DFT results

amorphous InGaZnO4, O atom (bonded to 2 In, 1 Ga and 1 Zn; to 3 In and 1 Ga without the defect; 2.31 Å from the defect) at an O vacancy (charge +2; the missing O was bonded to 1 In and 3 Zn; nearest metals Zn at 2.0 Å, In at 2.2 Å, Zn at 2.4 Å, Zn at 2.7 Å and Zn at 3.3 Å) / r2SCAN (remark: such values missed their lab check; a learned potential made the glass; includes a lasting rearrangement of the glass) / quadrupole coupling C_Q of ¹⁷O: -2.79 MHz / field-gradient asymmetry η: 0.74
CH3N(CH3)CHC* → N(CH3)2* + CHC* on Al/Ni-terminated NiAl(110) / RPBE//rev-vdW-DF2 / activation barrier from the adsorbed reactant: 1.11 eV
Si(111) surface with Cl termination, reaction GeH4(g) + Cl* → H* + GeH3Cl(g) (exchange with a surface group; the two bonds swap partners) at a surface Si atom, surface supercell of 1.15 nm² / r²SCAN+rVV10 / H-Si distance at the transition state (a bond that the reaction forms): 1.68 Å / Ge-Cl distance at the transition state (a bond that the reaction forms): 2.50 Å / H-Ge distance at the transition state (a bond that the reaction breaks): 1.97 Å / Si-Cl distance at the transition state (a bond that the reaction breaks): 2.23 Å / lower bound on the transition state's imaginary frequency: 407 cm-1
tetragonal pentamolybdenum trisilicide in I4/mcm / HSE06 (remark: not checked against measurements) / Fermi surface area summed over both spins: 17.7 Å⁻² / mean Fermi velocity: 4.57 ×10⁵ m/s / density of states at the Fermi level: 0.367 states/(eV atom)
OH-terminated α-cristobalite SiO2(101) bearing 4.9 single Si–OH groups per square nanometer, Hf atom (in Cl3H2HfO3Sn; bonded to 2 O and 3 Cl) of the adsorbed product of the step Sn-O-H* + HfCl4 → Sn-O-HfCl3* + HCl (earlier: SnCl4 binds at O-H and loses Cl as HCl, then H2O replaces the grafted group's Cl with OH, releasing HCl (three times)), coverage 0.61 × 10¹⁴ cm⁻² / r²SCAN ΔSCF on r²SCAN+rVV10 geometries (remark: its lab check passed, but had no case like this; its calibration, in a metal, may not carry over; the product may have lower forms; less sure for a transition metal in a compound) / core-level Hf 4f7/2 binding energy (from the vacuum level of the adsorbate-free surface, calibrated to one measured line): 23.10 eV
Li2RhIn in F-43m, r2SCAN structure / HSE06 + Boltzmann transport with a constant relaxation time (remark: the same calculation in r2SCAN missed its lab check on Hall coefficients for a constant mean free path; the mean Hall coefficient's sign depends on the scattering that is assumed) / ordinary weak-field Hall coefficient at 295 K (negative if electron-like): 0.426 ×10⁻¹⁰ m³/C
clean monoclinic HfO2(-111) surface, C atom (in C9H17HfN2; bonded to 3 H and N; one of 4 alike) of the adsorbed product of the step HfCp(NMe2)3 → Hf(C5H5)(NMe2)2* + NMe2*, coverage 0.76 × 10¹⁴ cm⁻² / r²SCAN ΔSCF on r²SCAN+rVV10 geometries (remark: its lab check passed, but had no case like this; the product may have lower forms) / core-level C 1s binding energy (from the vacuum level of the adsorbate-free surface, calibrated to one measured line): 290.76 eV
gas-phase reaction Zn(CH3)2 + HI → Zn(CH3)I + CH4 / r²SCAN-D4//ωB97X-D3(BJ) (remark: the same calculation in ωB97M-V missed its lab check on activation energies) / activation enthalpy at 298 K (from separated reactants, singlet path): 8.9 kJ/mol
gaseous ZrCl2Br⁻, singlet, anion of: bromodichlorozirconium / ωB97X-D3(BJ) (remark: a ground state's spin is unsure) / Zr-Cl distance (center to ligand): 2.400 Å / Zr-Br distance: 2.560 Å / smallest Br-Zr-Cl angle: 118 degrees / largest Br-Zr-Cl angle: 119 degrees / Cl-Zr-Cl angle: 123 degrees
the gas-phase dissociative ionization e⁻ + CHCl2I → CHClI⁺ + Cl + 2 e⁻ / B2GP-PLYP-D3(BJ)//ωB97X-D3(BJ) (remark: this method's mean absolute error is over its lab check's limit) / thermochemical threshold energy at 0 K: 11.00 eV
HF-mediated splitting of the Sn–O bond in the Sn(OH)3-OSi(OH)3 cluster model of tin silicate in aqueous media, 3 additional explicit water molecules, 1 M etchant, alternative to the lowest pathway found, incoming group binds to the metal first / LC-ωPBE-D3(BJ)/SMD//B3LYP-D4 (remark: this method missed its lab check; the metal has fewer neighbors than in many solids, so may react far more easily than its film; the metal may hold too few waters; ωB97M-V's barriers on metals are below measured ones; forms with a further bridge, which can be much lower, were left out) / Gibbs energy barrier at 25 °C (largest rise from the reactants or any minimum reached first): 49.5 kJ/mol
bcc Mo Σ3 (112)[1-10] coherent twin boundary with P at the boundary, on Mo sites, solute coverage 2.74 atoms/nm² / LAK + Landauer transport (remark: the same calculation in r2SCAN missed its lab check on pure metals' clean boundaries; may not be converged) / specific resistance added to the clean boundary's: 0.321 fΩ m² / specific resistance: 0.997 fΩ m² / mean electron reflection probability: 53.5 % / Landauer conductance per area: 0.5364 ×10¹⁵ S/m²